trigonal GeSi2 [P-3m1] by r2SCAN -> formation energy 0.03 eV atom⁻¹
tetragonal Li4TiS4 [I-42m] by DD-RSH-CAM -> theoretical E_gap 4.48 eV